Calculated properties

trigonal ordered SnW$_{0.5}$Mo$_{0.5}$Se$_4$ [P3m1, trigonal], +4.5% shear strain between [0001] and [1-100] by r²SCAN+rVV10 -> density of states within about 0.4 eV of the Fermi level 0.231 states/eV per atom
In3Bi3Se7S [R3m] by DFT (r2SCAN) -> density of states within about 0.4 eV of the Fermi level 0.241 states/eV per atom
trigonal Cu$_2$Ni$_3$Ag [P$\bar{3}$m1, trigonal], on the lattice of CoNi3Cu2 by hybrid DFT (HSE06) (remark: doubtful: the cell isn't fully relaxed) -> density of states within about 0.4 eV of the Fermi level 0.235 states/eV per atom, spin polarisation near the Fermi level 5.48 %, largest spin moment on one atom 0.907 μB
orthorhombic CuAl$_3$W$_{10}$Ti$_2$ [Fmm2, orthorhombic], +3% biaxial strain in the (001) plane by DFT-PBEsol -> density of states within about 0.4 eV of the Fermi level 0.795 states/eV per atom, energy relative to the unstrained cell 40.23 meV/atom, mean in-plane stress, positive in tension 13.52 GPa